DFT results

PET-OMat-S (machine-learned potential) gives CNbTa (space group Pmc2₁) a formation energy of -0.56 eV/atom.

hybrid DFT (HSE06) gives actinium oxychloride (100) (space group P4/nmm) (thickness t = 10.5 Å) a mean distance to the nearest neighbour of 2.653 Å, a distance between the film's outermost nuclei of 8.488 Å and a shortest distance between two atoms of 2.339 Å.

DD-r²SCANH+SOC gives neutral Li on the Cl site in Cl₆Cs₂LiRh (space group P3̄m1) (30-atom host supercell) a computed widest gap near the Fermi level of 3.490 eV and a computed gap between filled and empty levels of 3.490 eV.

r²SCAN+SOC predicts that AuSn3Te4 (space group R3m) has a density of states within about 0.4 eV of the Fermi level of 0.350 states/eV per atom.